## hydroxylated (0001) surface of wurtzite ZnO with 5.6 bridging OH groups per nm², reaction O-H* + RuCp2 → O-Ru(C5H5)* + CpH (RuCp2 = bis(cyclopentadienyl)ruthenium), 1.08 nm² supercell
r2SCAN+rVV10 results
remark: the polar slab has an unscreened field
Ru-O distance of the bond formed in the reaction, in the product geometry: 1.96 Å

## hydroxylated rutile SnO₂(110) with terminal and bridging OH at 4.7 and 4.7 per nm² respectively, reaction O-H* + Ru(EtCp)2 → O-Ru(EtCp)* + EtCpH (Ru(EtCp)2 = bis(ethylcyclopentadienyl)ruthenium), 1.29 nm² supercell, gas pressure 10 Pa
transition-state theory on optB88-vdW//r2SCAN+rVV10 results
remark: r2SCAN+rVV10 missed its lab check on sticking probabilities; an electron probably moves on adsorption; sensitive to the slab's thickness
Arrhenius activation energy E_a with the adsorbed state as initial state, T = 250 °C: 1.88 eV
log k (base 10, k in s⁻¹) for the surface reaction from the adsorbed state at 250 °C: -4.6

## W(110)-(2×1)-O (0.5 ML, threefold hollow sites), reaction Ru(tmm)(CO)3 → Ru(tmm)(CO)2* + CO* (Ru(tmm)(CO)3 = tricarbonyl(trimethylenemethane)ruthenium), 1.13 nm² supercell, gas pressure 10 Pa
transition-state theory on optB88-vdW//r2SCAN+rVV10 results
remark: r2SCAN+rVV10 missed its lab check on sticking probabilities; a lower path may exist; a lower, reacted state exists; the saddle may be that of another motion
log k_b (base 10, backward reaction, s⁻¹) at 250 °C: 9.2

## Mo(110)-(2×1)-O (0.5 ML, threefold hollow sites), MoCl5 adsorbed on a full inhibitor layer of (dimethylamino)trimethylsilane (bound by SiMe3(NMe2) → SiC3H9* + C2H6N*; 1.1 per nm²), 1.82 nm² supercell
transition-state theory on rev-vdW-DF2//r2SCAN+rVV10 results
remark: not checked against measurements; with estimated vibrations
Arrhenius E_a for molecular desorption at 400 °C: 2.17 eV
log10[k_des,mol (s⁻¹)] at 250 °C: -3.3
log10[k_des,mol (s⁻¹)] at 400 °C: 1.4
log10[k_des,mol (s⁻¹)] at 550 °C: 4.4

## clean Rh(111) surface, MoO2Cl2 adsorbed on a full inhibitor layer of (dimethylamino)trimethylsilane (bound by SiMe3(NMe2) → SiC5H14N* + ½ H2; 2.0 per nm²), 0.99 nm² supercell
transition-state theory on rev-vdW-DF2//r2SCAN+rVV10 results
remark: not checked against measurements; its electronic state is in doubt; r2SCAN+rVV10's magnetism here may be an artefact; with estimated vibrations
Arrhenius E_a for molecular desorption at 400 °C: 1.53 eV
log10[k_des,mol (s⁻¹)] at 250 °C: 2.3
log10[k_des,mol (s⁻¹)] at 400 °C: 5.6
log10[k_des,mol (s⁻¹)] at 550 °C: 7.7

## methylated amorphous SiO₂ with 2.8 × 10¹⁴ Si-CH₃/cm² and 1.4 × 10¹⁴ OH/cm² (SiOCH model), reaction O-H* + Ni(dmap)2 → O-Ni(dmap)* + Hdmap (Ni(dmap)2 = bis(1-dimethylamino-2-propoxo)nickel), 1.45 nm² supercell, gas pressure 10 Pa
transition-state theory on HSE06-D3(BJ)//r2SCAN+rVV10 results
remark: r2SCAN+rVV10 missed its lab check on sticking probabilities; a lower path may exist; a spin crossing wasn't calculated; one patch of a glass that a learned potential made; the slab may have a lower form
log10 of the site-normalised net rate (s⁻¹) at 150 °C, parallel reactions not considered: 4.2
log10 of the site-normalised net rate (s⁻¹) at 250 °C, parallel reactions not considered: 4.2
log10 of the site-normalised net rate (s⁻¹) at 350 °C, parallel reactions not considered: 4.1
log10 of the site-normalised net rate (s⁻¹) at 450 °C, parallel reactions not considered: 4.1

## NH₂/H-terminated Si(100)-(2×1) (one of each per dimer, all NH₂ on the same side of the dimer row), reaction [C4H9S]* + Ru(EtCp)2 → EtCp* + [C4H9S]Ru(EtCp) (Ru(EtCp)2 = bis(ethylcyclopentadienyl)ruthenium) at a full inhibitor layer of butanethiol (bound by BuSH + NH2* → C4H9S* + NH3; 3.4 per nm²), 1.18 nm² supercell, gas pressure 10 Pa
transition-state theory on rev-vdW-DF2//r2SCAN+rVV10 results
remark: not checked against measurements; from a constrained structure, not a true saddle; with estimated vibrations
log k (base 10, k in s⁻¹) for the surface reaction from the adsorbed state at 250 °C: -36.1

## hydroxyl-covered (1̄11) face of monoclinic-phase HfO₂ with 2.3 singly coordinated and 2.3 bridging OH species per nm², reaction O-[C3H9Si]* + HfCl4 → O-HfCl3* + [C3H9Si]Cl at a full inhibitor layer of (dimethylamino)trimethylsilane (bound by SiMe3(NMe2) + H* → SiC3H9* + C2H7N; 3.1 per nm²), less one molecule per cell,, 1.31 nm² supercell
optB88-vdW//r2SCAN+rVV10 results
remark: not checked against measurements; the reference layer relaxed to a lower form
E_TS − E(separated reactants): -0.89 eV
reaction barrier from the adsorbed state: 1.34 eV
ΔE_r for forming the adsorbed products from the non-interacting reactants: -1.65 eV
reaction energy from the separated reactants to the separated products: -1.01 eV

## bare TiN(100), bis(acetylacetonato)dicarbonylruthenium adsorbed on a full inhibitor layer of butanethiol (bound by BuSH → C4H9S* + ½ H2; 5.6 per nm²), 1.78 nm² cell
r2SCAN+rVV10 results
remark: the reference layer relaxed to a lower form
shortest distance from the molecule's O to an inhibitor's H: 2.58 Å
vertical position of the precursor's Ru atom relative to the topmost non-hydrogen atom of the unperturbed layer, positive above: 4.5 Å
Bader net charge of the adsorbate: -0.01 e

## clean Ru(0001) surface, bis(cyclopentadienyl)nickel adsorbed on a full inhibitor layer of (dimethylamino)trimethylsilane (bound by SiMe3(NMe2) → SiC5H14N* + ½ H2; 1.9 per nm²), 1.57 nm² supercell
optB88-vdW//r2SCAN+rVV10 results
remark: not checked against measurements
adsorption energy for molecular (undissociated) adsorption, negative if favourable: -0.61 eV

## disordered RuO2 layer on Ru(0001), with 3.8 OH per nm² (a model of ruthenium's native oxide), carrying the product of O-H* + Ru(tmm)(CO)3 → O-Ru(CO)3(tmm·H)*, reaction Ru(CO)3(tmm·H)* + H2 → RuH(CO)3* + tmm·H2, 1.57 nm² supercell
optB88-vdW//r2SCAN+rVV10 results
remark: not checked against measurements; its electronic state is in doubt; one patch of a glass that a learned potential made
ΔE_r for forming the adsorbed products from the non-interacting reactants: -0.62 eV
reaction energy from the separated reactants to the separated products: 0.85 eV
overall energy change from isolated reactants to isolated products (with annealing of the surface): 0.42 eV
desorption energy of the gaseous by-product: 1.47 eV

## clean Cu(111) surface, reaction SiH3(NSi2H6) → SiH2(NSi2H6)* + H* at a full inhibitor layer of aniline (bound by aniline → C6H6N* + ½ H2; 5.4 per nm²), less one molecule per cell,, 1.48 nm² supercell
r2SCAN+rVV10 results
remark: not checked against measurements
ΔE_r for forming the adsorbed products from the non-interacting reactants: -0.46 eV

## clean Cu(111) vs. amorphous HfO₂ with 6.7 OH/nm², initial uptake of (cyclopentadienyl)trimethoxohafnium with no inhibitor, under 10 Pa of precursor
transition-state theory on rev-vdW-DF2//r2SCAN+rVV10 (no better than guessing on published processes) results
remark: this method missed its lab check on sticking probabilities; first steps on ideal surfaces, not a film's selectivity; one patch of a glass that a learned potential made; this approach missed its lab check on selectivity; uptake on HfO2 may be too high
lg of the substrate-to-substrate uptake rate ratio, Cu(111) divided by HfO₂, T = 150 °C: -7.6
lg of the substrate-to-substrate uptake rate ratio, Cu(111) divided by HfO₂, T = 250 °C: -7.7

## NH₂/OH/NH-terminated amorphous Si₂N₂O (1.7, 3.4 and 3.4 groups/nm², respectively), reaction N-H* + Ru(EtCp)2 → N-Ru(EtCp)* + EtCpH (Ru(EtCp)2 = bis(ethylcyclopentadienyl)ruthenium) at a full inhibitor layer of (dimethylamino)trimethylsilane (bound by SiMe3(NMe2) + H* → SiC3H9* + C2H7N; 2.5 per nm²), 1.18 nm² supercell
optB88-vdW//r2SCAN+rVV10 results
remark: not checked against measurements; its edge-sharing tetrahedra may be unusually reactive; one patch of a glass that a learned potential made; the slab has a lower form
ΔE_r for forming the adsorbed products from the non-interacting reactants: 2.01 eV
reaction energy from the separated reactants to the separated products: 2.58 eV

## amorphous TiO2 with 4.1 OH per nm², carrying the product of O-H* + Mo(PhEt)2 → O-Mo(PhEt)(PhEt·H)*, reaction Mo(PhEt)(PhEt·H)* + H2 → MoH(PhEt)(PhEt·H)* + H* (with that H on an atom that held the fragment), 1.46 nm² cell
r2SCAN+rVV10 results
remark: one patch of a glass that a learned potential made; the precursor's own reaction is doubtful
Bader charge on the reacting O atom in the transition state: -1.02 e
Bader charge on the reacting Mo atom in the transition state: 1.34 e

## amorphous MoO₃ surface bearing 4.1 OH groups per square nanometer, a model of the native oxide on Mo metal, H2O adsorbed on a full inhibitor layer of butylphosphonic acid (bound by BuPO3H2 + OH* → PC4H10O3* + H2O; 3.4 per nm²), 1.46 nm² supercell, gas pressure 10 Pa
transition-state theory on ωB97M-V//r2SCAN+rVV10 results
remark: r2SCAN+rVV10 missed its lab check on layers' densities and losses; one patch of a glass that a learned potential made
log10 of the equilibrium fractional coverage by the intact molecule at 250 °C, ignoring reactions: -7.4